Calculated properties

Calculations on a sheet of CuS2C2O6F6 (P-1) (1 layer) with rVV10 (remark: doubtful) yield an electron effective mass of 2.71 m₀.
With DFT-HSE06, we obtain for ordered Al2Se2.5S0.5 (Cm) an electron effective mass of 0.37 m₀.
With DFT-r2SCAN, we obtain for Sc2Ga3AlN6 (Cmmm) an electron effective mass of 0.27 m₀.
Calculations on In2GaP2As (Cm) with DFT (LDA) (remark: doubtful: the gap is so narrow that the bands may be inverted) yield an electron effective mass of 0.03 m₀.
Calculations on a sheet of NiCl2 (P63mc) (2 layers) with TASK (remark: doubtful) yield an electron effective mass of 1.64 m₀.
With DFT-r2SCAN, we obtain for InAl4N4As (I-4) an electron effective mass of 0.23 m₀.
With r²SCAN+D3(BJ)-ATM, we obtain for LaSeO3F (P21/m) an electron effective mass of 2.36 m₀.
Calculations on ordered InP0.75As0.25 (P3m1) with DFT-r2SCAN yield an electron effective mass of 0.06 m₀.
Calculations on ordered Cd0.6Zn0.4Se0.2Te0.8 (Imm2) with HISS yield an electron effective mass of 0.12 m₀.
Calculations on CaZnSiGeN4 (I-4) with DFT-r2SCAN yield an electron effective mass of 0.28 m₀.
With HSE06+D3, we obtain for InGaSe2 (Pmma) an electron effective mass of 0.15 m₀.
With N12, we obtain for ordered LaSe0.5S1.5 (Imm2) an electron effective mass of 0.54 m₀.
With HSEsol, we obtain for YScN2 (Pmmm) (remark: doubtful) an electron effective mass of 0.23 m₀.
With DFT-PBEsol, we obtain for ScHfTaO6 (P42nm) (remark: doubtful) an electron effective mass of 1.43 m₀.
With rev-vdW-DF2, we obtain for ordered Hf0.25Zr0.75S2 (Cm) (remark: doubtful) an electron effective mass of 0.69 m₀.
Calculations on ordered MoSe0.75Te1.25 (Cm) with r²SCAN+rVV10 (remark: doubtful) yield an electron effective mass of 0.58 m₀.